Computed values

PBE+D3(BJ) run on hexagonal SbVSe4 (P-6m2, hexagonal) finished: a-axis length = 3.465 Å, unit-cell parameter c = 12.85 Å, crystallographic density D_x = 6.072 g/cm³, mean nearest-neighbour distance = 2.654 Å, shortest bond length from Sb to its first coordination sphere = 2.776 Å, d_max from Sb to its first coordination shell = 2.776 Å
DFT-PBEsol run on LiTaO3 (R-3c), at 16 GPa finished: hole conductivity effective mass (directional harmonic mean) = 0.674 mₑ